cadmium zinc antimonide (CdZn3Sb8) (C2, #5), temperature: 300 by DFT (r2SCAN) → lattice thermal conductivity along the most conductive direction at 300 K (BTE, r2SCAN) 4.44 W m⁻¹ K⁻¹, mean κ_lat at 300 K with no phonon–isotope scattering (r2SCAN phonon BTE) 4.13 W m⁻¹ K⁻¹, Γ_4ph/Γ_total of heat-carrying phonons at 300 K (r2SCAN, BTE) 11.4 %, r2SCAN BTE mean free path Λ50 at 50% thermal conductivity accumulation at 300 K 203.9 nm, κ_lat along the a axis at 300 K from the phonon Boltzmann equation in r2SCAN 4.44 W m⁻¹ K⁻¹, lattice thermal conductivity along the b axis at 300 K (BTE, r2SCAN) 4.34 W m⁻¹ K⁻¹
RuTeSe (Pmn21, #31), wavelength: 670, thickness: 2500, diameter: 30, bias: 5, gap: HSE06, bands: semilocal by AMSET (on r2SCAN's bands) → electron mobility in the photodiode 83.5 cm2/V·s, μh (photodiode) 158.0 cm2/V·s
Cu2CdGeSeS3 (Cm) by DFT (r2SCAN) → total magnetic moment per atom 0.00 μB/atom
rutile (TiO2) by DFT (r2SCAN) → computed minimum vertical gap between the valence and conduction bands 2.22 eV; vs experiment: smallest direct gap = 3.2 eV (rutile)
Ga3O3N (P63/m, #176), (10-11) surface plane by DFT (r2SCAN) → surface formation energy 1.30 J/m^2
indium selenide (InSe) (R3m, #160) by full matrix elements in PBEsol, on HSE06's bands (remark: not converged) → full-matrix-element electron mobility 1600 cm2/V·s
gallium aluminum carbide (GaAl2C) (P63/mmc, #194) by DFT (r2SCAN) → ΔEf -0.05 eV/atom
LiGa3SnP4 (P3m1) by r2SCAN+rVV10 → computed E_gap 1.30 eV
cesium vanadium tungsten nitride (CsVW2N6) (I41/a, #88) by hybrid DFT (HSE06) → computed minimum vertical gap between the valence and conduction bands 2.39 eV
LiSm3SnSe3S4 (P63, #173) by DFT (r2SCAN) (remark: 4f moments left out) → total magnetic moment per atom 0.00 μB/atom
cadmium beryllium selenide (CdBe5Se6) (Cm, #8), carriers: holes by a model fitted to full electron-phonon transport (PBEsol, on bands fitted to HSE06's, with spin-orbit coupling) → maximum p-type power factor (direction-averaged, from a model fitted to full matrix elements) 9.5 μW/(cm K²)
calcium copper oxide (CaCu3O4) (Pm-3n, #223), temperature: 300, grain: 50 by Boltzmann equation in r2SCAN+U (remark: without scattering by spins) → r2SCAN+U BTE lattice thermal conductivity κ_lat at 300 K, averaged over x, y and z 17.35 W m⁻¹ K⁻¹, lattice thermal conductivity along the least conductive direction at 300 K (BTE, r2SCAN+U) 17.35 W m⁻¹ K⁻¹, lattice thermal conductivity anisotropy κ_max/κ_min at 300 K (r2SCAN+U, BTE) 1.00, mean phonon thermal conductivity κph at 300 K and 50 nm grain size calculated using r2SCAN with a Hubbard U correction 8.8 W m⁻¹ K⁻¹
rhodium iridium selenide (RhIrSe3) (P21/c, #14) by r2SCAN+rVV10 → theoretical density 9.55 g/cm^3, energy relative to competing phases 21 meV/atom, cohesive energy Ec 4.73 eV/atom
Li3CuS8 (P21/c) by DFT (r2SCAN) → mean atomic volume 17.7 Å³/atom
iron cobalt silicide (Fe10Co3Si11) (P3, #143), (01-12) surface plane by DFT (r2SCAN) → surface formation energy 2.14 J/m^2
MgAl3 (P3m1), (20-21) surface by DFT (r2SCAN) → surface formation energy 0.85 J/m^2
cuprite Cu2O, temperature: 300, grain: 50 by Boltzmann equation in PBEsol → mean κL at 300 K (BTE, PBEsol) 2.92 W m⁻¹ K⁻¹, smallest eigenvalue of κ_lat (PBEsol, phonon BTE, T = 300 K) 2.92 W m⁻¹ K⁻¹, lattice thermal conductivity anisotropy κ_max/κ_min at 300 K (PBEsol, BTE) 1.00, mean frequency-normalised phonon broadening at 300 K from Boltzmann transport with the PBEsol functional 5.93 %, ratio of off-diagonal to total phonon thermal conductivity at 300 K in a PBEsol BTE calculation 8.47 %, average lattice thermal conductivity for a grain size of 50 nm at 300 K (BTE, PBEsol) 2.61 W m⁻¹ K⁻¹; vs experiment: thermal conductivity = 0.0558 W/(cm K) (299.6 K, 99.96% pure, large single crystal)
gadolinium lutetium oxide (GdLu3O6) (Ibca, #73) by DFT (r2SCAN) → ΔEf -3.82 eV/atom
lanthanum scandium aluminum oxide (La3Sc2Al3O12) (Ia-3d, #230) by DFT (r2SCAN) → mean atomic volume 12.9 Å³/atom
Sc2O2Te (P-3m1, #164), (01-11) surface plane by DFT (r2SCAN) → WF 3.86 eV
CuGaGe2P4 (P-42m, #111) by r2SCAN+rVV10 → mean atomic volume 19.2 Å³/atom
titanium ruthenium oxide (TiRu3O8) (Immm, #71) by DFT (r2SCAN) → width of the hyperbolic energy window 0.00 eV, C*ab 2, L* 60, a* 0.00, b* -2, lowest plasma energy Ep over electric-field directions 1.38 eV
Al2SeO6 (P42/mnm, #136), temperature: 300, grain: 20, mass of: Se, mass: 27.0 by Boltzmann equation in r2SCAN, with Se's mass set to 27 → average lattice thermal conductivity at 300 K (BTE, r2SCAN) with the atomic mass of one element changed 47.88 W m⁻¹ K⁻¹, maximum directional κL at 300 K from the r2SCAN phonon Boltzmann transport equation with one element's mass modified 56.69 W m⁻¹ K⁻¹, lattice thermal conductivity along the least conductive direction at 300 K (BTE, r2SCAN, one element's atomic mass modified) 43.47 W m⁻¹ K⁻¹, ratio of maximum to minimum directional lattice thermal conductivity at 300 K from the Boltzmann transport equation with r2SCAN and an altered atomic mass for one element 1.30, r2SCAN BTE isotope-pure κph at T = 300 K, averaged over directions, with one element assigned a different mass 48.48 W m⁻¹ K⁻¹, average frequency-normalised phonon broadening at 300 K from Boltzmann transport in r2SCAN with a modified mass for one element 0.57 %
MgBr2 (P42/mnm) by G₀W₀@r2SCAN (with r2SCAN's spin-orbit coupling added) → computed minimum direct band gap (G0W0+SOC) 5.93 eV, computed energy of the minimum direct gap above Eg in G₀W₀ with SO coupling 0.00 eV